r2SCAN run on Ta3AlC2 (P63/mmc) finished: electronic density of states near the Fermi level (within about 0.4 eV) = 0.171 states/eV per atom